Computed values

We ran revPBE+D3(BJ) on the (110) surface of Rb2ClI in P4/mmm (8.8 Å film) and found that its surface energy is 0.3 J m-2.
We ran LDA on Ga-site Ti (TiGa) (site 4 of 4) in Ga4Al2PAs5 in P3m1, no. 156 (1 out of 12) and found that its net spin magnetization integrated over the cell is 0.982 Bohr magnetons and its max. atomic spin moment ms is 0.586 Bohr magnetons.
We ran PBEsol on the lithium gallium indium oxide Li3GaIn2O6 in C2/m, no. 12 and found that its average electron effective mass is 0.35 m_0.
We ran r²SCAN+D3(BJ) on the (10-10) face of wurtzite aluminum phosphide (t_film = 10.0 Å) (remark: doubtful: it includes the strain energy of another functional's geometry) and found that its surface energy is 1.1 J m-2.